Q: What does DD-PBE0 on HSE06 geometries give for a defect pair of the O vacancy and the O vacancy in polar orthorhombic hafnia (#29) (charge +1, spin 1/2, on the O site with 3 Hf at a mean 2.10 Å and the O site with 4 Hf at a mean 2.18 Å, about C1 symmetry, nucleus: Hf with 6 O at 2.04 to 2.22 Å, 6.5 Å from the atom with the most spin) (remark: the electron may be partly the host's own)?
A: The integrated spin magnetization in the atom's Voronoi volume is 0.094 electrons.

Q: What does HSE06 give for a defect pair of a substitutional Au dopant and a substitutional B dopant in diamond cubic silicon (#227) (charge +1, spin 1/2, about C3v symmetry, nucleus: Si with 1 B at 2.06 Å and 3 Si at 2.38 to 2.39 Å, 2.06 Å from the atom with the most spin, mean of 3 alike) (remark: sensitive to the k-mesh)?
A: The integrated spin magnetization in the atom's Voronoi volume is 0.014 electrons, the N_s↑ − N_s↓ in the atom's PAW sphere is -0.002 electrons, the integrated p spin density inside the atomic PAW sphere is -0.002 electrons and the d-orbital spin population in the atom's PAW sphere is 0.007 electrons.

Task: estimate the PBEsol on HSE06 geometries result for B on C's site next to a vacancy of C in 4H-SiC (P63mc) (4H polytype, charge 0, spin 1/2, on the quasi-cubic site of C and the quasi-cubic site of C, about C1 symmetry, nucleus: Si with 3 C at 1.86 to 1.92 Å, 3.01 Å from the atom with the most spin).
Answer: integrated spin magnetization in the atom's Voronoi volume 0.095 electrons

Task: estimate the r2SCAN on HSE06 geometries result for Y substituting for Si in β-silicon nitride (charge 0, spin 1/2, about Cs symmetry, nucleus: Si with 4 N at 1.71 to 1.75 Å, 1.73 Å from the atom with the most spin).
Answer: integrated spin magnetization in the atom's Voronoi volume -0.004 electrons